La2UN4 (space group Pbam)
functional: DFT-r2SCAN
mean atomic volume: 16 Å^3/atom

EuHfO3Cl (space group C2/m)
functional: DFT-r2SCAN
mean atomic volume: 17 Å^3/atom

VPdPt (space group Cmcm)
functional: DFT-r2SCAN
mean atomic volume: 15 Å^3/atom

Sr2RhP (space group R3m)
functional: r2SCAN+rVV10
mean atomic volume: 30 Å^3/atom